Calculated properties

According to rSCAN, InSbS$_2$Se (P2$_1$/m) (remark: doubtful: it includes the strain energy of another functional's geometry) has a ΔE$_f$ of -0.41 eV per atom.
According to MACE-MPA-0 (machine-learned potential), Nb$_4$InAlC$_2$ (P$\bar{6}$m2) has a ΔE$_f$ of -0.50 eV per atom.
According to DFT-PBEsol, Ca$_2$HgGe (Fm$\bar{3}$m) has a ΔE$_f$ of -0.65 eV per atom.
At the HSE06+D3(BJ) level, Al$_3$VO$_4$Cl$_4$ (Fmm2) shows a ΔE$_f$ of -2.49 eV per atom.